DFT results

Q: What does DFT-r2SCAN give for a (001)-oriented monoclinic Dy$_{2}$Pt$_{6}$Ga surface (C2/m)?
A: The ΔE$_{ads}$(CH$_{3}$) at the r²SCAN level is 1.14 eV.

Q: What does DFT-r2SCAN give for trigonal ReAu$_{5}$Bi$_{3}$Sb$_{3}$As$_{6}$ (P$\bar{3}$) (remark: +0.67 eV on another face)?
A: The ΔE$_{ads}$(CH$_{3}$) at the r²SCAN level is 0.20 eV.